scheelite-type ZrSiO4 by r2SCAN shifted to the HSE06 gap => real part of the refractive index at 589 nm with the electric field perpendicular to c 2.00, index of refraction for c-polarized light (589 nm) 1.98 [experiment: ZrSiO4 (zircon, I41/amd): refractive index = 1.95 (single crystal, at 589 nm, in the basal plane, natural, 1.4 wt% HfO2), refractive index = 1.95 (single crystal, at 589 nm, along c, natural, 1.61 wt% HfO2)]